DFT results

A Sn-for-Pb substitution in rubidium thorium lead sulfide Rb2ThPbS4 in P2/m (1 in 4) was studied in HSE06, where its unit-cell parameter a equals 7.428 Å, its lattice constant b equals 4.258 Å, its lattice parameter c equals 7.997 Å, its average distance from the dopant site to its 6 nearest neighbors equals 2.941 Å and its ΔV_atom/V_atom equals -0.433 %.